We ran hybrid DFT (HSE06) on Fe6SnGe (P4/mmm) (on the lattice of Fe6GaGe) (remark: doubtful: it relaxed to a cell whose proportions differ from the given one's by over 8%) and found that its total magnetic moment per atom is 2.15 Bohr magnetons per atom.
When marcasite FeTe2 (Pnnm) is calculated with DFT (PBEsol), the bulk modulus B is 111 GPa.
When C2Cs2MgO6 (No. 166) is calculated with DFT (PBEsol) (remark: doubtful: it relaxed to a cell whose proportions differ from the given one's by over 8%), the bulk modulus B is 26 GPa.
When Ag3AuCa (No. 107) is calculated with hybrid DFT (HSE06), the E_f is -0.23 eV per atom.
We ran PBEsol+DMFT on BaRhIrAl2 (I-4m2) and found that its largest paramagnetic-state d-shell local moment at long times is 0.022 Bohr magnetons, its instantaneous d-shell moment (maximum over sites) is 1.071 Bohr magnetons and its m*/m_band is 1.016.
When AuAgCl6 (R-3) (-1% biaxial strain in the (0001) plane) is calculated with DFT-LDA, the strain-induced change in total energy is 0.700 meV/atom and the average in-plane stress (tensile positive) is -0.544 GPa.
We ran SOGGA on Ba4Cd3Sn4Zn (No. 44) and found that its calculated bandgap is 0.00 eV.
We ran MACE-MPA-0 (machine-learned potential) on RuCoPbO6 (P312) and found that its Voigt–Reuss–Hill shear modulus is 33.02 GPa, its Hill-averaged Young's modulus is 85.88 GPa, its C11 is 172.9 GPa, its C12 is 85.00 GPa, its C13 is 44.85 GPa and its C33 is 62.15 GPa.
When NiSiV (No. 12) (at the lattice parameters of TaNiSi) is calculated with DFT (PBEsol), the e-ph coupling constant is 0.479 and the electron mean free path λ (300 K) is 2.600 nm.
We ran PBEsol+SOC on IrPtRh2 (No. 119) and found that its density of states within about 0.2 eV of the Fermi energy is 1.310 states/eV per atom.
We ran DFT (r2SCAN) on CoLa2Sn (No. 160) ((11-20) biaxial strain, ε = +1.6%) and found that its cell volume per atom is 26.0 Å^3/atom.
When AgNaRb2Se4Ti (No. 21) is calculated with DFT (r2SCAN), the cell volume per atom is 31.6 Å^3/atom.
We ran DFT (r2SCAN) on CsGeHgRbSe4 (No. 23) and found that its static dielectric constant is 10.0.
When LaScO2S (P4mm) is calculated with DFT (PBEsol), the θ_D^el is 367.6 K.
When Ge2SSeTe2 (No. 44) is calculated with DFT (PBEsol), the E_f is 0.03 eV per atom.
We ran rev-vdW-DF2 on Ge2Sb2Se5 (No. 160) and found that its lowest zone-centre optic mode frequency (negative when imaginary) is 26.84 cm-1.
When TaTi5 (No. 65) is calculated with DFT (PBEsol), the calculated density is 6.981 g/cm^3, the ⟨d_NN⟩ is 2.774 Å, the lattice constant a is 4.516 Å, the unit cell dimension b is 13.49 Å, the cell length c is 3.282 Å and the avg. NN distance at the Ta site (8 neighbors) is 2.782 Å.
We ran r²SCAN+SOC on HfZr3Ag2 (P4mm) and found that its E_f is -0.11 eV per atom.
When AsAu2CuS4 (No. 121) (at the lattice parameters of CuAu2AsSe4) is calculated with DFT (r2SCAN) (remark: without LO-TO splitting), the top zone-centre optical mode is 234 cm-1.
We ran mBJ on AlBN2 (No. 160) and found that its calculated bandgap is 4.67 eV.
When Cu2Sc2SO3 (Cm) is calculated with DFT (PBEsol), the directionally averaged hole effective mass (harmonic mean) is 0.887 m0, the Voigt–Reuss–Hill shear modulus is 36.56 GPa, the Hill-averaged Young's modulus is 97.93 GPa, the Poisson's ratio from the Hill-averaged bulk and shear moduli is 0.339 and the longitudinal wave velocity of the polycrystalline aggregate is 5.666 km/s.
We ran DFT (PBEsol) on HfInSe (No. 129) and found that its resistivity ρ at 300 K is 21.4 uOhm cm.
We ran MACE-MPA-0+D3(BJ) (machine-learned potential) on BaCd2K2O4 (No. 12) and found that its lowest zone-centre optic mode frequency (negative when imaginary) is 68.60 cm-1.
We ran DFT (r2SCAN) on AlB2-type B2Hf (under uniaxial strain of +1.5% in the [11-20] direction) and found that its lowest zone-centre optic mode frequency (negative when imaginary) is 435.5 cm-1.